Calculated properties

When Cl3IMgRb2 (Immm, orthorhombic) is calculated with r2SCAN, the average distance between each Cl atom and its closest neighbour is 2.516 Å.